Formula & Space group & Theory & Remark & Energy of mixing from Mg3In2Ga3 and Mg3Tl2Ga3 in the Immm structure [meV/atom] \\
\hline
Ga3InTlMg3 & C2 & vdW-DF2 & doubtful: it includes the strain energy of another functional's geometry & 6.581 \\
Ga6In3TlMg6 & C2 & vdW-DF2 & doubtful: it includes the strain energy of another functional's geometry & 3.224 \\